cesium silver vanadium oxide CsAg2VO4 [I-42m]
functional: DFT (r2SCAN)
main component V_zz of the EFG tensor at V: -2.32 ×10²¹ V/m²
EFG asymmetry parameter η at the V site: 0.00
magnitude of C_Q(V): 2.92 MHz
position of the highest-frequency peak in the vanadium NQR spectrum: 0.626 MHz
main component V_zz of the EFG tensor at O: -3.88 ×10²¹ V/m²
EFG asymmetry parameter η at the O site: 0.51

TiIrZn [P-3m1]
functional: DFT (r2SCAN)
remark: metallic, and in good metals electrons carry most of the heat
Pugh's ratio B/G: 3.21
P-wave velocity V_P: 4.85 km/s
shear wave velocity: 2.28 km/s
v_m: 2.56 km/s
θ_D: 313 K
κ_L,min: 0.88 W m⁻¹ K⁻¹